{"formula": "Sr₂TeSeV₄O₁₆", "sg": "C2/m", "case": "+0.5% uniaxial strain along [100]", "xc": "MACE-MPA-0+D3(BJ) (machine-learned potential)", "strain energy [meV/atom]": 0.058, "axial stress under uniaxial loading (tensile positive) [GPa]": 0.241}
{"formula": "TiWAl₆", "sg": "C2/m", "case": "+1% uniaxial strain along [100], other dimensions held", "xc": "MACE-MPA-0 (machine-learned potential)", "strain energy [meV/atom]": 1.355, "axial stress under uniaxial loading (tensile positive) [GPa]": 2.875}
{"formula": "La₂Y₃LuO₉", "sg": "P3m1", "case": "-2.4% uniaxial strain along [0001]", "xc": "SevenNet-0 (machine-learned potential)", "strain energy [meV/atom]": 2.746, "axial stress under uniaxial loading (tensile positive) [GPa]": -2.463}
{"formula": "CuSn₂As₃", "sg": "Cc", "case": "+3% shear strain between [100] and [010]", "xc": "r2SCAN", "strain energy [meV/atom]": 2.526, "shear stress [GPa]": 1.052}
{"formula": "NbW7", "sg": "P4/mmm", "case": "+3.6% uniaxial strain along [110], other dimensions held", "xc": "SevenNet-0 (machine-learned potential)", "strain energy [meV/atom]": 22.26, "axial stress under uniaxial loading (tensile positive) [GPa]": 11.69}
{"formula": "beta-MoB", "sg": "Cmcm", "case": "+1.6% uniaxial strain along [010], other dimensions held", "xc": "r2SCAN+D3(BJ)-ATM", "strain energy [meV/atom]": 4.377, "axial stress under uniaxial loading (tensile positive) [GPa]": 8.318}
{"formula": "Ni", "case": "+1.5% uniaxial strain along [111]", "xc": "MEAM (force field)", "strain energy [meV/atom]": 2.405, "axial stress under uniaxial loading (tensile positive) [GPa]": 4.683}
{"formula": "WMoRu5Ag", "sg": "Amm2", "case": "+2.4% biaxial strain in the (001) plane", "xc": "r2SCAN", "strain energy [meV/atom]": 25.30, "mean in-plane stress σ_∥ (positive = tensile) [GPa]": 11.63}
{"formula": "Fe₂PtNi₅", "sg": "Cmmm", "case": "+0.5% biaxial strain in the (001) plane", "xc": "CHGNet 0.3.0 (machine-learned potential)", "strain energy [meV/atom]": 0.163, "mean in-plane stress σ_∥ (positive = tensile) [GPa]": 0.405}
{"formula": "CuAl₆", "sg": "I4/mmm", "case": "-2.25% biaxial strain in the (001) plane, other dimensions held", "xc": "SevenNet-0 (machine-learned potential)", "strain energy [meV/atom]": 9.820, "mean in-plane stress σ_∥ (positive = tensile) [GPa]": -4.722}
{"formula": "PdCu₄", "sg": "P4₂/m", "case": "-2.4% biaxial strain in the (001) plane", "xc": "MEAM (force field)", "strain energy [meV/atom]": 5.770, "mean in-plane stress σ_∥ (positive = tensile) [GPa]": -3.423}
{"formula": "MoRu₂Ni", "sg": "P4/mmm", "case": "+1.6% uniaxial strain along [100], other dimensions held", "xc": "SevenNet-l3i5 (machine-learned potential)", "strain energy [meV/atom]": 3.994, "axial stress under uniaxial loading (tensile positive) [GPa]": 5.765}
{"formula": "PtNi", "sg": "Pmmn", "case": "-1% uniaxial strain along [001]", "xc": "EAM (force field)", "strain energy [meV/atom]": 0.440, "axial stress under uniaxial loading (tensile positive) [GPa]": -1.140}
{"formula": "TaTiNb₅Pd", "sg": "Immm", "case": "-2.4% uniaxial strain along [100]", "xc": "PET-MAD-S 1.6 (machine-learned potential)", "strain energy [meV/atom]": 3.072, "axial stress under uniaxial loading (tensile positive) [GPa]": -2.369}
{"formula": "Ba₃Ga₄Ge₂", "sg": "C2/m", "case": "-1.5% biaxial strain in the (001) plane", "xc": "MACE-MPA-0 (machine-learned potential)", "strain energy [meV/atom]": 3.422, "mean in-plane stress σ_∥ (positive = tensile) [GPa]": -1.337}
{"formula": "L10 CoPt", "sg": "P4/mmm", "case": "-1.5% biaxial strain in the (001) plane", "xc": "PBEsol", "remark": "doubtful", "strain energy [meV/atom]": 7.488}
{"formula": "Co₂Pt₂NiAl₅", "sg": "Amm2", "case": "-1.2% uniaxial strain along [010]", "xc": "MACE-MPA-0 (machine-learned potential)", "strain energy [meV/atom]": 0.663, "axial stress under uniaxial loading (tensile positive) [GPa]": -1.276}
{"formula": "h-BN", "case": "-3% biaxial strain in the (0001) plane", "xc": "LDA", "strain energy [meV/atom]": 62.93, "mean in-plane stress σ_∥ (positive = tensile) [GPa]": -40.60}
{"formula": "Na5NpO6", "sg": "C2/m", "case": "+0.75% biaxial strain in the (100) plane", "xc": "r2SCAN", "strain energy [meV/atom]": 0.572, "mean in-plane stress σ_∥ (positive = tensile) [GPa]": 0.944}
{"formula": "HfNb₂MoC₄", "sg": "C2/m", "case": "+0.75% uniaxial strain along [001]", "xc": "PET-MAD-S 1.6 (machine-learned potential)", "strain energy [meV/atom]": 0.628, "axial stress under uniaxial loading (tensile positive) [GPa]": 2.377}
{"formula": "HfPd8", "sg": "I4/mmm", "case": "+3% uniaxial strain along [001]", "xc": "GFN1-xTB (tight binding)", "strain energy [meV/atom]": 3.453, "axial stress under uniaxial loading (tensile positive) [GPa]": 2.298}
{"formula": "V₈CrMo₃", "sg": "C2/m", "case": "+1% biaxial strain in the (100) plane", "xc": "PET-MAD-S 1.6 (machine-learned potential)", "strain energy [meV/atom]": 2.136, "mean in-plane stress σ_∥ (positive = tensile) [GPa]": 2.421}
{"formula": "ordered Hf₀.₅Zr₀.₅PtPd₂", "sg": "P4/mmm", "case": "+0.8% biaxial strain in the (110) plane", "xc": "PBEsol", "strain energy [meV/atom]": 1.893, "mean in-plane stress σ_∥ (positive = tensile) [GPa]": 2.406}
{"formula": "MnFePt₂Ni₄", "sg": "Pmm2", "case": "+1.6% biaxial strain in the (001) plane, other dimensions held", "xc": "CHGNet 0.3.0 (machine-learned potential)", "strain energy [meV/atom]": 5.275, "mean in-plane stress σ_∥ (positive = tensile) [GPa]": 4.254}